Calculated properties

[DD-PBE0 on HSE06 geometries] rutile TiO₂ (P4₂/mnm, tetragonal), F-on-O substitution (F(O)), charge 0, spin 1/2, about Cs symmetry, nucleus: Ti with 5 O at 1.98 to 2.04 Å and 1 F at 2.08 Å, with the most spin (remark: not checked against measurements): ⁴⁷Ti quadrupolar coupling constant = 17.4 MHz